DFT results

compound & system & method & remark & transition level above valence band of ZnO (+2/+1) [eV] & transition level below conduction band of ZnO (+2/+1) [eV] & transition level above valence band of amorphous Al2O3 (+2/+1) [eV] & transition level below conduction band of amorphous Al2O3 (+2/+1) [eV] & transition level above valence band of ZnO (+2/0) [eV] & transition level below conduction band of ZnO (+2/0) [eV] \\
\hline
V_O defect in the vicinity of the interface between a-Al$_2$O$_3$ and the (11-20) surface of ZnO & at a depth of 5.3 Å in amorphous Al$_2$O$_3$ from interface 1, 3-fold coordinated by Al & HSE06 & one site in one model; one charge is only metastable; includes a wider rearrangement of the stack; not converged with the cell's size; a lower structure may be missing; this method missed its lab check & 4.50 & -1.97 & 4.57 & 0.86 & 3.58 & -1.06 \\